DFT results

crystal	symmetry	functional	result
V2CrMn3	P4/mmm	DFT (r2SCAN)	volume-normalized absorption cross section of a small nanosphere in water (400–700 nm) 11 μm²/μm³; volume-normalized absorption cross section of a small nanosphere in water (700–1350 nm) 6.2 μm²/μm³
PtGeF6	C2/m	r2SCAN+rVV10 shifted to the HSE06 gap	energy at which direct absorption first reaches 1 per micrometre 3.65 eV; calculated onset energy in excess of the band gap E_g 0.02 eV; energy at which direct absorption first reaches 10 per micrometre 6.84 eV; 589 nm absorption coefficient due to k-conserving transitions 0.00 per μm; ideal solar cell efficiency for a 0.5 μm thick absorber with direct absorption only 0.6 %
La2Ir3Ga	R-3m	DFT (r2SCAN)	elastic shear modulus 47.3 GPa; Young modulus 129 GPa; Poisson's ratio 0.36; calculated density 13.4 g/cm^3; bulk modulus (K) 152 GPa; elastic anisotropy (universal index) 1.9
AuAsTe	P-1	r2SCAN+rVV10	ε″ (interband, 3 eV) 19; ε″ (interband, 5 eV) 7.7
C8H14CaN4O8S2	P-1	r2SCAN+rVV10	splitting of the top two valence bands 0.00 eV
Bi2VZr3Hf3	P-62m	DFT (r2SCAN)	bulk elastic modulus 103 GPa
PdRu3Y4	P4/mmm	DFT (r2SCAN)	ε″ (interband, 3 eV) 9.9; ε″ (interband, 5 eV) 9.4
PtScCa	P4/nmm	DFT (r2SCAN)	elastic stiffness C11 78.2 GPa; elastic stiffness C12 50.3 GPa; elastic stiffness C13 48.1 GPa; elastic stiffness C33 82.4 GPa; elastic stiffness C44 11.6 GPa; elastic stiffness C66 16.6 GPa
LaBS3O12	C2/c	DFT (r2SCAN)	volume per atom 13.5 Å³/atom
Co6SrS8	R-3	DFT (r2SCAN)	N(E_F) 0.52 per eV per atom
NbPd5Al4	P4/mmm	DFT (r2SCAN)	elastic stiffness C11 236 GPa; elastic stiffness C12 139 GPa; elastic stiffness C13 161 GPa; elastic stiffness C33 215 GPa; elastic stiffness C44 102 GPa; elastic stiffness C66 79.2 GPa
Ni7Ca3B2	R-3m	DFT (r2SCAN)	ε″ (interband, 3 eV) 9.1; ε″ (interband, 5 eV) 6.2